DFT results

SevenNet-l3i5 (machine-learned potential) run on Rh2Pd13 in P-1, (001) surface, 7.6 Å film finished: surface energy = 1.47 J/m2
MACE-MPA-0 (machine-learned potential) run on Ti3LaO7 in P21/m, No. 11, N substitutional on O (site 5 of 7), 1 in 28 finished: energy of substitution = 2.68 eV
HSE06 run on MoTaSi in Ima2, No. 46, (010) face, 12.0 Å film finished: electron work function = 3.81 eV
PBEsol run on LaCoNi in P-6m2, neutral N interstitial, 24-atom cell (remark: doubtful: the average over energy may be far from the value at the Fermi level itself, and can even change the other way) finished: density of states N(E) averaged over approximately E_F ± 0.4 eV = 1.100 states/eV per atom
MS-B86bl run on CrNbMo2W2C6 in Cm, No. 8 finished: density of states N(E) averaged over approximately E_F ± 0.4 eV = 0.340 states/eV per atom, ΔH_mix relative to WMoCrC3 (Amm2) and WMoNbC3 (Amm2) = 0.771 meV atom⁻¹
r²SCAN run on Li9NS3 in Pm-3m, No. 221, Pb substitutional on Li (8-fold site), 1 in 36 finished: unit-cell parameter a = 5.587 Å, mean dopant–nearest-neighbour distance = 2.252 Å, lattice volume change on a per-atom basis = 5.742 %
rev-vdW-DF2 run on Nb3Te in Pm-3n, B substituting for Te, 1 in 8 (remark: doubtful: it includes the strain energy of another functional's geometry) finished: energy of substitution = 0.94 eV
r²SCAN run on Cu2PuSi2 in I4/mmm, No. 139, (100) face, 5.9 Å film (remark: not the ground state) finished: surface energy = 1.70 J/m2
HISS run on InPt2Sc2 in P4/mbm, No. 127 finished: density of states N(E) averaged over approximately E_F ± 0.4 eV = 0.449 states/eV per atom
r²SCAN run on La3SbO3 in P-1, Si substituting for Sb, 1 in 4 (remark: doubtful) finished: energy of substitution = 2.14 eV
r²SCAN run on WBa3O6 in R-3, No. 148 (remark: doubtful) finished: reciprocal of the direction-averaged inverse hole effective mass = 3.956 m0
HSE06 run on V8Nb3Zr in P3m1, No. 156 finished: density of states N(E) averaged over approximately E_F ± 0.4 eV = 0.969 states/eV per atom